{"compound": "dangling bond on a Si atom with two Si-Ge bonds and one Si-Si bond near the interface of a HfO₂/SiO₂ gate stack on Si₀.₇₅Ge₀.₂₅(001) pseudomorphically strained to Si", "system": "0.6 Å into the Si0.75Ge0.25 from interface 4, the lower (001) face of Si0.75Ge0.25 against SiO2, total charge 0, reaction: Si• + H2 → Si-H + H", "method": "r2SCAN", "remark": "one path at one site in one model; an end point may not be fully relaxed; the same calculation in HSE06 missed its lab check", "ΔE(∞), reactants and products each at infinite separation [eV]": 1.32}
{"compound": "near-interface Si dangling bond backed by three Si, HfSiO₄ on Si(001)", "system": "0.5 Å into the Si from interface 2, the lower (001) face of Si against HfSiO4, total charge 0, reaction: Si• + H2 → Si-H + H", "method": "RPBE", "remark": "one path at one site in one model; an end point may not be fully relaxed; the same calculation in HSE06 missed its lab check", "ΔE(∞), reactants and products each at infinite separation [eV]": 1.28}
{"compound": "a Ge dangling bond (backed by two Si and one Ge) near the interface of SiO2 on relaxed Si0.5Ge0.5(001)", "system": "1.4 Å into the Si0.5Ge0.5 from interface 1, total charge 0, reaction: Ge• + HF → Ge-F + H", "method": "r2SCAN", "remark": "one path at one site in one model; not checked against measurements", "ΔE(∞), reactants and products each at infinite separation [eV]": 1.29}
{"compound": "dangling bond on an Al atom bonded to three N, near Si₃N₄/polar-Al₀.₂₅Ga₀.₇₅N interfaces", "system": "0.7 Å into the Al0.25Ga0.75N from interface 1, the metal face, (0001), of Al0.25Ga0.75N against Si3N4, total charge 0, reaction: Al• + H2 → Al-H + H", "method": "r2SCAN", "remark": "one path at one site in one model; not checked against measurements", "ΔE(∞), reactants and products each at infinite separation [eV]": 1.02}
{"compound": "near-interface Ge dangling bond backed by three Ge, GeO₂ on Ge(111)", "system": "1.0 Å into the Ge from interface 1, total charge 0, reaction: Ge• + H2 → Ge-H + H", "method": "HISS", "remark": "one path at one site in one model; may include a change elsewhere in the stack; not checked against measurements", "ΔE(∞), reactants and products each at infinite separation [eV]": 1.37}
{"compound": "a Si dangling bond (backed by two Si and one O) near the interface of HfO2 on Si(001)", "system": "0.4 Å into the Si from interface 1, the upper (001) face of Si against HfO2, total charge 0, reaction: Si• + HCl → Si-Cl + H", "method": "r2SCAN", "remark": "one path at one site in one model; not checked against measurements", "ΔE(∞), reactants and products each at infinite separation [eV]": 0.63}
{"compound": "an N dangling bond (backed by three Ga) near the interface of Si3N4 on the polar faces of GaN", "system": "0.8 Å into the GaN from interface 2, the N face, (000-1), of GaN against Si3N4, total charge 0, reaction: N• + H2 → N-H + H", "method": "HISS", "remark": "one path at one site in one model; not checked against measurements", "ΔE(∞), reactants and products each at infinite separation [eV]": -0.38}
{"compound": "Si₂Ge-back-bonded Ge dangling bond near the interface of SiO₂ with strain-free Si₀.₇₅Ge₀.₂₅(001)", "system": "0.9 Å into the Si0.75Ge0.25 from interface 1, total charge 0, reaction: Ge• + H2 → Ge-H + H", "method": "r2SCAN", "remark": "one path at one site in one model; an end point may not be fully relaxed; the same calculation in HSE06 missed its lab check", "ΔE(∞), reactants and products each at infinite separation [eV]": 1.36}
{"compound": "Si₂Ge-back-bonded Ge dangling bond near the interface of SiO₂ with strain-free Si₀.₂₅Ge₀.₇₅(001)", "system": "1.4 Å into the Si0.25Ge0.75 from interface 1, total charge 0, reaction: Ge• + H2 → Ge-H + H", "method": "HSE06", "remark": "one path at one site in one model; this method missed its lab check", "ΔE(∞), reactants and products each at infinite separation [eV]": 1.47}